First-principles data

formula & symmetry & functional & transverse acoustic velocity v$_{T}$ in polycrystalline form [km s⁻¹] & elastic Debye temperature θ$_{D}$ [K] \\
\hline
HfZr$_{5}$C$_{3}$O$_{2}$ & Cm & r2SCAN & 3.912 & 540.4 \\
NaAg$_{3}$ZrSeS$_{3}$ & R3m & MACE-MPA-0 (machine-learned potential) & 1.724 & 192.4 \\
MnCoPt4Ni8 & P-1 & MACE-MPA-0 (machine-learned potential) & 2.548 & 364.5 \\
Cs4K4Te3Se & I4mm & PBEsol & 1.247 & 118.1 \\
MgCd$_{2}$Y$_{3}$Au$_{2}$Ag & Amm2 & MACE-MPA-0 (machine-learned potential) & 1.739 & 203.6 \\
Fe$_{3}$Pt$_{5}$CoNi & Pm & EAM (force field) & 1.880 & 270.1 \\
Fe$_{3}$PdPtNi$_{2}$ & P-1 & EAM (force field) & 1.982 & 290.0 \\
Cr2CoB2 & P4/mbm & PBEsol & 4.974 & 808.0 \\